Calculated properties

CaRhSi2P (I4mm)
functional: DFT (r2SCAN)
heat of formation: -0.76 eV per atom